DFT results

When the band of the O-H stretch of weakly hydrogen-bonded OH bonded to Si (3 modes per cell) at the reacting site after the step O-SiMe3* + WF6 → O-WF5* + SiMe3F (earlier: SiMe3(NMe2) binds at O-H and loses NMe2 as HNMe2) on (101)-oriented alpha-cristobalite SiO₂ with 4.9 Q3 Si-OH surface sites per nm² (1.6 nm² surface cell) is calculated with GGA-PBEsol (remark: not checked against measurements; the product may have lower forms), the infrared intensity (per cell, field normal to the surface) is 65 km/mol.

When the band of the twist of BH2 bonded to Si and Sn (mixed with the bend of SiH bonded to B, two Si and Sn; one mode per cell) at the reacting site after the step BH3(g) → BH2* + H* (at the two atoms of one dimer (bare Si and bare Sn)) on clean Si(001)-(2×1) surface (2.4 nm² surface cell) is calculated with r2SCAN+rVV10 (remark: not checked against measurements; the product may have lower forms), the infrared intensity (per cell, field normal to the surface) is 0.0 km/mol.

We ran GGA-PBEsol on the band of the skeletal bend at C bonded to three C and N (mixed with the rock of CH3 bonded to C; the highest in wavenumber of 3 such; one mode per cell) at the reacting site before the step O-SiH2(NHtBu)* + H2O → O-SiH2(OH)* + tBuNH2 (earlier: SiH2(NHtBu)2 binds at O-H and loses NHtBu as tBuNH2) on amorphous InGaZnO₄ with a surface OH density of 6.9 nm⁻² (1.2 nm² surface cell) (remark: not checked against measurements; one small patch, and a learned potential made the glass) and found that its infrared intensity (per cell, field normal to the surface) is 0.0 km/mol.

We ran r2SCAN+rVV10 on the band of the symmetric C-H stretch of CH3 bonded to Si (the higher in wavenumber of 2 such; one mode per cell) at the reacting site after the step SiMe2(NMe2)2 → SiMe2(NMe2)* + NMe2* on bare monoclinic HfO2(-111) (1.3 nm² cell) (remark: not checked against measurements; the product may have lower forms) and found that its infrared intensity (per cell, field normal to the surface) is 0.2 km/mol.

When the band of the bend of H bonded to Ge and Si (the higher in wavenumber of 2 such; one mode per cell) at the reacting site after the step SiH3* → SiH* + H2(g) (at two bonded surface atoms (Ge-SiH3 and Ge-H)) on otherwise H-covered Ge(110) (1.4 nm² cell) is calculated with r2SCAN+rVV10 (remark: not checked against measurements; the product may have lower forms), the infrared intensity (per cell, field normal to the surface) is 0.1 km/mol.

When the band of the bend of CH bonded to two C and Ta (the lower in wavenumber of 2 such; one mode per cell) at the reacting site after the step RuCp2 → Ru(C5H5)* + C5H5* on bare Ta(110) (1.2 nm² cell) is calculated with r2SCAN+rVV10 (remark: not checked against measurements; the product may have lower forms), the infrared intensity (per cell, field normal to the surface) is 1.0 km/mol.

We ran r2SCAN+rVV10 on the band of the antisymmetric N-H stretch of hydrogen-bonded NH2 bonded to Ru and Si (one mode per cell) at the reacting site after the step Ru(dmbd)(CO)3 → Ru(dmbd)(CO)2* + CO (dmbd = 2,3-dimethylbutadiene) on β-Si₃N₄(0001) with 6.0 NH₂/nm² and 6.0 NH/nm² (1.5 nm² surface cell) (remark: not checked against measurements; the product may have lower forms) and found that its infrared intensity (per cell, field normal to the surface) is 0.0 km/mol.

When the band of the O-H stretch of OH bonded to Al and Hf (the higher in wavenumber of 2 such; one mode per cell) at the reacting site after the step O-H* + HfCl4 → O-HfCl3* + HCl on hydroxylated α-Al₂O₃(11̄02) (4.1 terminal OH/nm², 4.1 bridging OH/nm²) (1.2 nm² surface cell) is calculated with GGA-PBEsol (remark: not checked against measurements; the product may have lower forms), the infrared intensity (per cell, field normal to the surface) is 7.2 km/mol.

When the band of the antisymmetric C-H stretch of CH3 bonded to N (mixed with the C-H stretch of CH3 bonded to Si and W; 2 modes per cell) at the reacting site after the step SiMe3(NMe2) → SiMe3* + NMe2* on clean W(110) surface (1.1 nm² surface cell) is calculated with rev-vdW-DF2 (remark: not checked against measurements; the product may have lower forms), the infrared intensity (per cell, field normal to the surface) is 2.4 km/mol.

We ran r2SCAN+rVV10 on the band of the Ir-C stretch of CH3 bonded to Ir (one mode per cell) at the reacting site after the step SiMe3* → SiMe2* + Me* (earlier: SiMe3(NMe2) dissociates at its bond to NMe2) on bare Ir(111) (1.0 nm² cell) (remark: not checked against measurements; the product may have lower forms) and found that its infrared intensity (per cell, field normal to the surface) is 0.0 km/mol.

When the band of the up-and-down vibration of H bonded to three Mo (mixed with the in-plane vibration of H bonded to three Mo; one mode per cell) at the reacting site after the step NMe2* → MeN=CH2* + H* (earlier: NMe2 is adsorbed alone) on clean Mo(110) surface (1.1 nm² surface cell) is calculated with r2SCAN+rVV10 (remark: not checked against measurements; the product may have lower forms), the infrared intensity (per cell, field normal to the surface) is 0.8 km/mol.

When the band of the rock of CH3 bonded to C (mixed with the twist of CH2 bonded to C and Zn; twist of CH2 bonded to C and Rh; the highest in wavenumber of 4 such; 2 modes per cell) at the reacting site after the step ZnEt2 → ZnEt* + Et* on clean Rh(111) surface (1.0 nm² surface cell) is calculated with rev-vdW-DF2 (remark: not checked against measurements; the product may have lower forms), the infrared intensity (per cell, field normal to the surface) is 0.0 km/mol.

When the band of the bend of OH bonded to three La (the lower in wavenumber of 2 such; one mode per cell) at the reacting site before the step O-H* + SiMe3(NMe2) → O-SiMe3* + HNMe2 on hydroxylated hexagonal La2O3(0001), with 10.0 OH per nm² (1.2 nm² cell) is calculated with r2SCAN+rVV10 (remark: not checked against measurements; one of several forms of this termination), the infrared intensity (per cell, field normal to the surface) is 0.0 km/mol.

We ran r2SCAN+rVV10 on the band of the skeletal bend at N bonded to two Ag and two C (mixed with the rock of CH3 bonded to N; one mode per cell) at the reacting site after the step SiMe3(NMe2) → SiMe3* + NMe2* on bare Ag(111) (1.2 nm² cell) (remark: not checked against measurements; the product may have lower forms) and found that its infrared intensity (per cell, field normal to the surface) is 0.1 km/mol.